DFT results

[HSE06] dimagnesium germanide (#157), lithium-on-magnesium substitution (4-fold site), on 1 of 18 sublattice sites: density of states within about 0.4 eV of the Fermi level = 0.180 states/eV per atom
[mBEEF] HfGe2BiO8 (I-4m2), (100) surface, 6.8 Å film: density of states within about 0.2 eV of the Fermi level = 0.195 states/eV per atom
[r2SCAN] Fe5Al (C2/m), Mn substituting for Fe (next to 8 Fe), 1 in 20: substitution energy = 0.43 eV
[r²SCAN+SOC] Al2VNb (#123), neutral vacancy on the vanadium sublattice, 32-site supercell: density of states within about 0.4 eV of the Fermi level = 0.577 states/eV per atom
[GAM] spinel ZnGa2O4 (Fd-3m), As substituting for Ga, 1 in 8 (remark: doubtful: it includes the strain energy of another functional's geometry): substitution energy = 3.21 eV
[MS-PBEl] D03 AlV3, (110) face, 8.5 Å slab: work function = 4.55 eV
[HSE06] CrB-type GaSc, (100) face, 11.9 Å slab: computed band gap = 0.00 eV
[TM] Mn4SnO8 (C2/m) (remark: not the ground state): largest spin moment on one atom = 3.686 μB
[HSE06] CoV10 (#12), (100) face, 10.4 Å slab (remark: doubtful: it includes the strain energy of another functional's geometry): surface energy = 2.97 J/m²
[PBEsol] Ni2Rh5 (#139): density of states within about 0.4 eV of the Fermi level = 1.551 states/eV per atom, spin polarisation near the Fermi level = -9.07 %, largest spin moment on one atom = 0.403 μB
[PET-MAD-S 1.6 (machine-learned potential)] In6Pd2Rh (#164): formation energy = -0.46 eV per atom
[HISS] AlHfC2 (#123), (110) face, 6.8 Å slab: density of states within about 0.2 eV of the Fermi level = 0.448 states/eV per atom
[GFN1-xTB (tight binding)] niobium(IV) selenide (#8): density of states within about 0.4 eV of the Fermi level = 1.049 states/eV per atom
[MVS] WTi (#139), tantalum-on-titanium substitution (14-fold site), on 1 of 16 sublattice sites: density of states within about 0.4 eV of the Fermi level = 1.212 states/eV per atom
[HSE06+D3(BJ)] TeAsCl (#186), nanosheet, 2-layer-thick film: computed band gap = 0.71 eV
[r2SCAN] ordered CdS0.6Se0.4 (#8): shortest distance between two atoms = 2.545 Å
[PBEsol] V3BaO8 (#11), chlorine-on-oxygen substitution (site 6 of 6), 6.25% Cl-doped: computed gap between filled and empty levels = 0.035 eV
[vdW-DF3-opt1] In3Pt2 (#164), gold-on-platinum substitution, on 1 of 18 sublattice sites (remark: doubtful: it includes the strain energy of another functional's geometry): substitution energy = 0.83 eV
[r2SCAN] Fe3Pt6Mn2Ni (C2/m) (remark: not the ground state): computed band gap = 0.00 eV
[r²SCAN+D4] BiSbTe3 (R3m): computed band gap = 0.49 eV
[WC] TiNbSn4 (I4/mcm), Hf substituting for Nb, 1 in 4: density of states within about 0.4 eV of the Fermi level = 0.730 states/eV per atom
[PBEsol] W2NbS5Te, neutral vacancy on the tungsten sublattice (next to 4 S and 2 Te) in a sheet, 27-site supercell: density of states within about 0.4 eV of the Fermi level = 0.423 states/eV per atom
[GAM] Ru2CaBa3O9 (#194) (remark: not the ground state): largest spin moment on one atom = 1.300 μB
[r2SCAN] Bi2Sr2O2Se3 (#12), sulfur-on-selenium substitution (10-fold site), on 1 of 9 sublattice sites: substitution energy = -0.15 eV